crystal	system	functional	remark	electronic reaction energy [eV]	reaction free energy with each gas at 1 bar (200 °C) [eV]	reaction free energy with each gas at 1 bar (300 °C) [eV]	reaction free energy with each gas at 1 bar (400 °C) [eV]
reaction Sc(Me-amd)Cp2(g) + SiH3CH3(g) → ScSi(s) + 5/2 CpH(g) + 3/2 HCN(g) + 9/4 H2(g) + 1/4 N2(g) + CH4(g)	Me-amd: N,N'-dimethylacetamidinate	rev-vdW-DF2	this method missed its lab check, putting depositions too far uphill	5.61	1.55	0.81	0.08